| Compound | Symmetry | Functional | Mean bond length at the Bi site for 12-fold coordination [angstrom] | Mean bond length at the Sb site for 12-fold coordination [angstrom] |
|---|---|---|---|---|
| Bi2 Ca3 In6 Sb1 | C2/m | DFT (r2SCAN) | 3.411 | 3.392 |